Simulation summary

[r²SCAN+rVV10] hydroxylated α-cristobalite SiO2(101) (single silanols, 4.9 OH/nm²), band of the Si-O stretch of OH bonded to Si (mixed with the bend of OH bonded to Si; motion of the slab's own bonds; the higher in wavenumber of 2 such; 2 modes per cell) at the reacting site after the step O-Ru(C5H5)* + H2O + H2O → O-Ru(OH)* + CpH + H2O (earlier: RuCp2 binds at O-H and loses Cp as CpH), cell area 1.6 nm² (remark: such values missed their lab check in r2SCAN+rVV10; the product may have lower forms): harmonic wavenumber of the band's lowest mode = 943 cm-1, harmonic wavenumber of the band's highest mode = 958 cm-1
[r²SCAN+rVV10] clean GaAs(110), band of the rock of CH3 bonded to N (the lower in wavenumber of 2 such; 3 modes per cell) at the reacting site after the step SiMe3(NMe2) → SiMe3* + NMe2*, cell area 1.4 nm² (remark: the product may have lower forms): harmonic wavenumber of the band's lowest mode = 1076 cm-1, harmonic wavenumber of the band's highest mode = 1141 cm-1
[r²SCAN+rVV10] Si0.5Ge0.5(100) surface with OH on the dimer Si and H on the dimer Ge, in a zigzag pattern along each row, band of the O-H stretch of OH bonded to Si (3 modes per cell) at the reacting site before the step O-H* + MoO2Cl2 → O-MoO2Cl* + HCl, cell area 1.2 nm² (remark: one random arrangement of the alloy): harmonic wavenumber of the band's lowest mode = 3798 cm-1, harmonic wavenumber of the band's highest mode = 3805 cm-1
[r²SCAN+rVV10] otherwise H-covered Si(110), band of the bend of SiH bonded to Ge and two Si (2 modes per cell) beside the reacting site before the step SiH2Cl2(g) → SiH2Cl* + Cl* (at two bonded surface atoms (bare Ge and bare Ge)), 1.3 nm² cell: harmonic wavenumber of the band's lowest mode = 609 cm-1, harmonic wavenumber of the band's highest mode = 642 cm-1
[r²SCAN+rVV10] OH/H-terminated Ge(100)-(2×1) (one of each per dimer, all OH on the same side of the dimer row), band of the Ge-O stretch of OH bonded to Ge (2 modes per cell) at the reacting site after the step O-H* + MoO2Cl2 → O-MoO2Cl* + HCl, cell area 1.3 nm² (remark: the product may have lower forms): harmonic wavenumber of the band's lowest mode = 624 cm-1, harmonic wavenumber of the band's highest mode = 650 cm-1, harmonic wavenumber (as seen by a field normal to the surface) = 639 cm-1, harmonic wavenumber (as seen by a field parallel to the surface) = 633 cm-1
[r²SCAN+rVV10] a-InGaZnO4 terminated by OH at an areal density of 6.9 nm⁻², band of the rock of CH3 bonded to Si (the highest in wavenumber of 3 such; 2 modes per cell) at the reacting site before the step O-H* + O-SiMe2(NMe2)* → (O)2SiMe2* + HNMe2 (earlier: SiMe2(NMe2)2 binds at O-H and loses NMe2 as HNMe2), cell area 1.2 nm² (remark: such values missed their lab check in r2SCAN+rVV10; one small patch, and a learned potential made the glass): harmonic wavenumber of the band's lowest mode = 820 cm-1, harmonic wavenumber of the band's highest mode = 848 cm-1
[r²SCAN+rVV10] clean Mo(110) surface, band of the antisymmetric deformation of CH3 bonded to Mo and Si (the higher in wavenumber of 2 such; 2 modes per cell) at the reacting site before the step Cl* + SiMe3* → SiMe3Cl (earlier: SiMe3Cl dissociates at its bond to Cl), cell area 1.1 nm² (remark: such values missed their lab check in r2SCAN+rVV10): harmonic wavenumber of the band's lowest mode = 1449 cm-1, harmonic wavenumber of the band's highest mode = 1458 cm-1
[r²SCAN+rVV10] a-HfO2 terminated by OH at an areal density of 6.7 nm⁻², band of the Hf-O stretch of OH bonded to two Hf (the higher in wavenumber of 2 such; 2 modes per cell) at the reacting site after the step O-HfCl3* + H2O → O-HfCl2(OH)* + HCl (earlier: HfCl4 binds at O-H and loses Cl as HCl), cell area 1.2 nm² (remark: such values missed their lab check in r2SCAN+rVV10; one small patch, and a learned potential made the glass; the product may have lower forms; less sure, as it couples to atoms that were held): harmonic wavenumber of the band's lowest mode = 495 cm-1, harmonic wavenumber of the band's highest mode = 522 cm-1, harmonic wavenumber (as seen by a field normal to the surface) = 495 cm-1, harmonic wavenumber (as seen by a field parallel to the surface) = 519 cm-1
[r²SCAN+rVV10] bare InP(110), band of the antisymmetric deformation of CH3 bonded to N (3 modes per cell) at the reacting site after the step SiMe3(NMe2) → SiMe3* + NMe2*, 1.5 nm² cell (remark: the product may have lower forms): harmonic wavenumber of the band's lowest mode = 1464 cm-1, harmonic wavenumber of the band's highest mode = 1498 cm-1
[r²SCAN+rVV10] β-Si3N4(0001) with 6.0 NH2 and 6.0 NH per nm², band of the C-H stretch of CH bonded to two C and Ru (the higher in wavenumber of 2 such; 2 modes per cell) at the reacting site after the step Ru(chd)(CO)3 → Ru(chd)(CO)2* + CO (chd = 1,3-cyclohexadiene), 1.5 nm² cell (remark: such values missed their lab check in r2SCAN+rVV10; the product may have lower forms): harmonic wavenumber of the band's lowest mode = 3155 cm-1, harmonic wavenumber of the band's highest mode = 3170 cm-1
[r²SCAN+rVV10] bare bixbyite In2O3(111), band of the antisymmetric Mo-O stretch of O bonded to In and Mo (2 modes per cell) at the reacting site after the step MoO2Cl2 → MoO2Cl* + Cl*, cell area 1.8 nm² (remark: such values missed their lab check in r2SCAN+rVV10; other bonds also changed, which the equation doesn't show; noisy force constants; the product may have lower forms): harmonic wavenumber of the band's lowest mode = 872 cm-1, harmonic wavenumber of the band's highest mode = 885 cm-1
[r²SCAN+rVV10] hydroxylated hexagonal La2O3(0001) with 10.0 × 10¹⁴ OH per cm², band of the O-H stretch of OH bonded to three La (3 modes per cell) at the reacting site after the step O-H* + MoO2Cl2 → O-MoO2Cl* + HCl, cell area 1.2 nm² (remark: such values missed their lab check in r2SCAN+rVV10; one of several forms of this termination; the product may have lower forms): harmonic wavenumber of the band's lowest mode = 3777 cm-1, harmonic wavenumber of the band's highest mode = 3798 cm-1, harmonic wavenumber (as seen by a field normal to the surface) = 3787 cm-1, harmonic wavenumber (as seen by a field parallel to the surface) = 3779 cm-1